## rutile GeO₂ in P4₂/mnm, no. 136, substitutional carbon on the oxygen site (C_O), charge state q = 0
GGA-PBEsol results
d(C–Ge) for the 3 closest Ge atoms: 1.95 Å
stretching force constant between carbon and each of its 3 nearest germanium atoms: 14.0 eV/Å²
d_NN(C–O): 2.54 Å
bond-stretching force constant k between C and its nearest O neighbor: 5.4 eV/Å²